Within one-shot HSE06 on r2SCAN+rVV10 orbitals and geometries, an unsupported (101) nanosheet comprising 6 cationic layers of t-HfO<sub>2</sub> (P42/nmc) (indexed on a 3.6 × 3.6 × 5.2 Å cell, bare, doped with 2 Sc for Hf and 1 O vacancy per 45 Å² cell, dopants in the outermost cation layer) (remark: the same calculation in r2SCAN+rVV10 missed its lab check; includes the doped film's leaving its phase; includes the doped film's leaving its phase with the dopants in the middle) is found to have a segregation energy from the film's middle (negative if favorable) of -0.370 eV per Sc.